Simulation summary

PBEsol on HSE06 geometries predicts that As_{N}-Zn_{Ga} in gallium mononitride (charge 0, spin 1/2, about Cs symmetry, nucleus: Ga with 4 N at 1.93 to 1.95 Å, 5.0 Å from the atom with the most spin, mean of 2 alike) has an e²qQ/h for ⁶⁹Ga of -4.95 MHz and a local spin population from Voronoi analysis of 0.004 electrons. r2SCAN on HSE06 geometries predicts that Ag on Ga's site in β-Ga2O3 [C2/m] (charge 0, spin 1, on the Ga site with 6 O at a mean 2.00 Å, about Cs symmetry, nucleus: Ga with 6 O at 1.93 to 2.06 Å, 3.08 Å from the atom with the most spin, mean of 2 alike) has an e²qQ/h for ⁶⁹Ga of -5.24 MHz and a local spin population from Voronoi analysis of -0.002 electrons.